First-principles data

PBEsol predicts that Hg$_3$ZnSe$_2$STe (Cm, no. 8) has an enthalpy of formation of -0.28 eV/atom.